First-principles data

Within r2SCAN with a full core hole, an O atom (neighbours Ga at 1.88 Å (which has 4 O), Ga at 1.95 Å (4 O), Ga at 2.02 Å (4 O); 1.68 Å from the defect) at an O vacancy (charge +2; the missing O was bonded to 1 In and 2 Ga; nearest metals Ga at 1.9 Å, Ga at 2.0 Å, In at 2.4 Å, Ga at 3.3 Å and Ga at 3.5 Å) in a-InGaZnO₄ (low density, 4.75 g/cc) (remark: such values missed their lab check; a learned potential made the glass) is found to have an oxygen K-edge absorption threshold shift ΔE relative to the same atom in the absence of the defect of 0.19 eV and a shift of the intensity-weighted mean energy of the O K-edge absorption vs. the same atom with the defect absent of -0.11 eV.